{"formula": "bare non-crystalline Al2O3", "case": "recoil ejection of O from the surface, outermost surface O, 2-fold coordinated to Al, kicked straight out along the normal, lateral cell area 1.11 nm², 0 K", "xc": "DFT-r2SCAN", "remark": "a learned potential made the glass", "pre-kick mean O-Al bond length to the surface [angstrom]": 1.73, "Bader charge on the kicked O atom before the kick [e]": -1.60, "mean Bader charge ⟨q_Al⟩ of its bonding partners before the recoil [e]": 2.46}